[r²SCAN+rVV10, for the best-conducting or the mean polarisation] GeNbTe6 (Pm) (remark: above a zero of ε1 at 0.83 eV that is too damped to count): energy of the lowest-lying plasmon mode for the most conducting or the mean polarization = 17.43 eV
[r²SCAN, for the best-conducting or the mean polarisation] Ni2P3V (#62) (remark: above a zero of ε1 at 0.59 eV that is too damped to count): energy of the lowest-lying plasmon mode for the most conducting or the mean polarization = 21.37 eV
[r²SCAN+rVV10, for the best-conducting or the mean polarisation] Ta4W (I4/m) (remark: above a zero of ε1 at 1.95 eV that is too damped to count): energy of the lowest-lying plasmon mode for the most conducting or the mean polarization = 23.17 eV
[r²SCAN+rVV10, for the best-conducting or the mean polarisation] ScTe (#194) (remark: above a zero of ε1 at 2.07 eV that is too damped to count): energy of the lowest-lying plasmon mode for the most conducting or the mean polarization = 16.64 eV
[r²SCAN+rVV10, for the best-conducting or the mean polarisation] Ho3Ga4 (Immm) (remark: above a zero of ε1 at 0.88 eV that is too damped to count): energy of the lowest-lying plasmon mode for the most conducting or the mean polarization = 14.10 eV
[r²SCAN+rVV10, for the best-conducting or the mean polarisation] KSrNb2O6 (P4/mmm): energy of the lowest-lying plasmon mode for the most conducting or the mean polarization = 1.83 eV
[r²SCAN, for the best-conducting or the mean polarisation] C4Nb3Zr (#166) (remark: above a zero of ε1 at 2.03 eV that is too damped to count): energy of the lowest-lying plasmon mode for the most conducting or the mean polarization = 17.90 eV
[PBEsol, for the best-conducting or the mean polarisation] LiMgPtGe (F-43m), wavelength: 633, thickness: 10: energy of the lowest-lying plasmon mode for the most conducting or the mean polarization = 1.95 eV